Simulation summary

Within MS2, TaNi3 (Pm-3m) (at the lattice parameters of TaRh3) is found to have a density of states within about 0.2 eV of the Fermi level of 1.453 states/eV per atom, a mean Fermi velocity of 1.186 10⁵ m/s, a spin polarisation near the Fermi level of 72.25 % and a largest spin moment on one atom of 0.243 μB.

NbW2Pt2Al4 (C222) (pressure: 2 GPa) was studied in optB86b-vdW (remark: doubtful: the average over energy may be far from the value at the Fermi level itself, and can even change the other way), where its density of states within about 0.2 eV of the Fermi level equals 0.696 states/eV per atom.

Within HSE06, Zr6GeP2 (P-62m) is found to have a density of states within about 0.2 eV of the Fermi level of 0.224 states/eV per atom.

Within PBEsol, WIr2Co (Cmcm) is found to have a density of states within about 0.2 eV of the Fermi level of 0.826 states/eV per atom.

Nb3Cu (Cmmm) (at the lattice parameters of V3Cu) was studied in r2SCAN+rVV10, where its density of states within about 0.2 eV of the Fermi level equals 0.459 states/eV per atom and its mean Fermi velocity equals 6.331 10⁵ m/s.

InMnAu2 (Fm-3m) (on the lattice of MgMnAu2) was studied in TM, where its density of states within about 0.2 eV of the Fermi level equals 0.377 states/eV per atom, its mean Fermi velocity equals 8.475 10⁵ m/s, its spin polarisation near the Fermi level equals -26.64 % and its largest spin moment on one atom equals 3.797 μB.

In experiments on Fe (Im-3m), the ordered moment is 2.18 μB (for Fe, spin moment, 3d plus 4s, neutron diffraction). ferrite (elemental iron) was studied in r2SCAN, where its density of states within about 0.2 eV of the Fermi level equals 0.755 states/eV per atom, its mean Fermi velocity equals 4.450 10⁵ m/s, its spin polarisation near the Fermi level equals -67.05 % and its largest spin moment on one atom equals 2.701 μB.

Ir8Ag (I4/mmm) was studied in HSE06, where its density of states within about 0.2 eV of the Fermi level equals 0.675 states/eV per atom.

Within r2SCAN+D3(BJ), elemental iodine (I4/mmm) (pressure: 6 GPa) is found to have a density of states within about 0.2 eV of the Fermi level of 0.427 states/eV per atom and a mean Fermi velocity of 13.83 10⁵ m/s.

Hf3S4SeTe (P3m1) (ε_biax = -0.8% in the (0001) plane) was studied in HSE06+D3(BJ), where its density of states within about 0.2 eV of the Fermi level equals 0.149 states/eV per atom.

Sc3Se2S2 (C2/m) (+1% uniaxial strain along [010]) was studied in r2SCAN, where its density of states within about 0.2 eV of the Fermi level equals 0.435 states/eV per atom, its energy relative to the unstrained cell equals 0.675 meV/atom and its uniaxial stress, positive in tension equals 1.021 GPa.

Within PBEsol+SOC, MgCrH6 (R-3) is found to have a density of states within about 0.2 eV of the Fermi level of 0.110 states/eV per atom, a largest spin moment on one atom of 2.196 μB and a largest orbital moment on one atom, in size of 0.009 μB.